Calculated properties

B2 CoAl by PBEsol+SOC → DOS within ~0.4 eV of EF 0.477 states/eV per atom
Ti3Ir4In (space group P4/mmm) by HSEsol → DOS within ~0.4 eV of EF 0.379 states/eV per atom
Mg3LaAl8 (space group P3) by LDA+SOC → DOS within ~0.4 eV of EF 0.435 states/eV per atom
cubic YB₆ (space group #221), Pt at the Y position (Pt_{Y}), substitution level 1/4 by mBEEF → DOS within ~0.4 eV of EF 0.093 states/eV per atom
rhombohedral CoPd₂Pt (space group #160) by DFT-r2SCAN → DOS within ~0.4 eV of EF 0.975 states/eV per atom, spin polarization P close to the Fermi level -44.82 %, largest single-site spin moment (m_max) 2.174 μ_B
tetragonal CaTiIr₂Ge (space group #119) by DFT (LDA) → DOS within ~0.4 eV of EF 0.700 states/eV per atom
tetragonal Ca₂Rh (space group #140) by DFT-r2SCAN → DOS within ~0.4 eV of EF 0.543 states/eV per atom
YTiCu3Pd3 (space group Pm) by DFT (LDA) → DOS within ~0.4 eV of EF 0.587 states/eV per atom
Rb2AgBr3Cl (space group Amm2), Se substituting for Cl, 12.5% Se by DFT (LDA) → DOS within ~0.4 eV of EF 0.250 states/eV per atom
Pd3Ni3GeSi2 (space group P31m), Sb substituting for Si, 1 in 6 by vdW-DF → DOS within ~0.4 eV of EF 0.254 states/eV per atom
tetragonal CaInN (space group #129), neutral Ca vacancy (V_{Ca}), periodic cell with 24 atoms by DFT (LDA) → DOS within ~0.4 eV of EF 0.289 states/eV per atom
Ti7WC6N2 (space group Pm), Hf substituting for Ti (site 1 of 7), 1 in 14 by DFT-HSE06 → DOS within ~0.4 eV of EF 0.236 states/eV per atom
Sr5Si2As (space group I4/mcm) by DFT-PBEsol (remark: doubtful: it relaxed to a cell whose proportions differ from the given one's by over 8%) → DOS within ~0.4 eV of EF 0.369 states/eV per atom
orthorhombic WMo₁₁ (space group #71), neutral Mo vacancy (V_{Mo}) (site 3 of 5), periodic cell with 24 atoms by optB88-vdW → DOS within ~0.4 eV of EF 0.720 states/eV per atom
tetragonal LaAu₂Ge₂ (space group #139), Ni at the Au position (Ni_{Au}), substitution level 1/10 by DFT-HSE06 → DOS within ~0.4 eV of EF 0.251 states/eV per atom
tetragonal TiIr₂Al (space group #139) by MVS → DOS within ~0.4 eV of EF 0.273 states/eV per atom
Mg12AuIn3 (space group P4/mmm) by WC → DOS within ~0.4 eV of EF 0.423 states/eV per atom
hexagonal K₂Mo₃As₃ (space group #187), neutral Mo interstitial (Moᵢ), periodic cell with 32 atoms by DFT-HSE06 → DOS within ~0.4 eV of EF 0.278 states/eV per atom
ZrNiSi (space group P4/nmm) by DFT-PBEsol → DOS within ~0.4 eV of EF 0.652 states/eV per atom
Ir3NiSi2 (space group P-4m2), neutral Ir vacancy (site 3 of 3), 24-atom cell by r2SCAN-L → DOS within ~0.4 eV of EF 0.599 states/eV per atom
Ti2V2Cr (space group Fmmm) by DFT-PBEsol → DOS within ~0.4 eV of EF 1.590 states/eV per atom
hexagonal Ba₃Sr₂Sb₃ (space group #193), neutral Sb vacancy (V_{Sb}), periodic cell with 32 atoms by r2SCAN+D3(BJ) → DOS within ~0.4 eV of EF 0.479 states/eV per atom
monoclinic Ca₂Pd₆Ga (space group #12), In at the Pd position (In_{Pd}) (11-fold site), substitution level 1/24 by vdW-DF3-opt1 → DOS within ~0.4 eV of EF 0.361 states/eV per atom
Ca2Rh3CuSb4 (space group P-4m2), neutral Sb vacancy (site 2 of 3), 30-atom cell by rev-vdW-DF2 → DOS within ~0.4 eV of EF 0.596 states/eV per atom